Q: What does HSE06 on r²SCAN geometries give for an O atom (bonded to 2 Ga and 1 Zn at 1.84 to 2.04 Å) in low-density amorphous InGaZnO4 (5.24 g/cm³) (sample 4, generated by quenching, no defect introduced) (remark: such values missed their lab check; a learned potential made the glass)?
A: The ¹⁷O quadrupole coupling constant (C_Q) is 6.29 MHz.